Calculated properties

PBEsol+D3 gives the (100) face of CdTe (#59) (11.5 Å thick film) an ionization energy of 5.46 eV. Experiment gives CdTe (F-43m) an ionisation energy of 5.8 eV.
rVV10 predicts that a free-standing 2D crystal of Zr2TiS3Se3 (#8) (2-layer stack) has an ionization energy of 5.80 eV.
DFT (LDA) predicts that the (010) face of MgCdS2 (#8) (10.2 Å thick film) has an ionization energy of 6.38 eV.
DFT (r2SCAN) gives the (0001) surface of YLuO3 (R-3) (19.8 Å film) an ionization energy of 3.44 eV.
DFT (r2SCAN) gives the (110) face of RbUAuTe3 (#63) (8.3 Å thick film) an ionization energy of 4.58 eV.
rVV10 gives a sheet of ZrSe2Br2 (P-1) (1 layer) an ionization energy of 5.99 eV.
DFT (LDA) gives the (110) face of La2Se3 (#11) (11.3 Å thick film) an ionization energy of 5.68 eV.
PBEsol+D3(BJ) gives the (100) face of α-Mg2C3 (7.9 Å thick film) an ionization energy of 4.62 eV.
DFT-PBEsol predicts that the (100) face of Cs2PdS2 (#36) (3.7 Å thick film) has an ionization energy of 3.38 eV.
LAK gives the (010) face of Ge2SeTe (#8) (8.1 Å thick film) an ionization energy of 4.92 eV.
DFT-PBEsol gives the (100) face of Ag2B2SSe3 (#5) (13.5 Å thick film) an ionization energy of 5.65 eV.
DFT (r2SCAN) gives the (010) face of Y2ScIn3Se6 (#12) (18.0 Å thick film) an ionization energy of 3.80 eV.
DFT-PBEsol gives the (110) face of chalcopyrite BeGeAs2 (11.4 Å thick film) an ionization energy of 4.99 eV.
MVS predicts that a free-standing 2D crystal of TlCuS (#129) (layer number N = 1) has an ionization energy of 3.75 eV.
DFT (r2SCAN) gives the (110) face of Rb2IrO2F4 (#12) (10.3 Å thick film) an ionization energy of 4.39 eV.
DFT (LDA) gives the (010) face of Rb2HOCl (#11) (4.4 Å thick film) an ionization energy of 4.60 eV.
DFT-PBEsol predicts that the (001) surface of LaTaO4 (I41/a) (5.7 Å film) has an ionization energy of 6.69 eV.
HLE16 predicts that the (010) face of TlHfS2F (#11) (3.6 Å thick film) has an ionization energy of 7.43 eV.
DFT (r2SCAN) predicts that the (101) face of RaAgPoF (#129) (8.4 Å thick film) has an ionization energy of 2.64 eV.
DFT-PBEsol gives the (010) face of double perovskite Ca2AlNbO6 (5.4 Å thick film) an ionization energy of 5.08 eV.
DFT (r2SCAN) gives a sheet of Bi4Sb2SeTe8 an ionization energy of 5.37 eV.
TM gives the (100) face of K2HOCl (#11) (12.1 Å thick film) an ionization energy of 4.39 eV.
DFT (r2SCAN) predicts that the (010) face of CaZnAs (#12) (12.6 Å thick film) has an ionization energy of 3.48 eV.
r²SCAN+D3(BJ)-ATM gives the (100) face of Be3ZnO4 (#121) (4.0 Å thick film) (remark: doubtful: the cells may differ in a second way, such as a distortion that only some of them made, so their differences needn't come from the stated change) an ionization energy of 6.73 eV.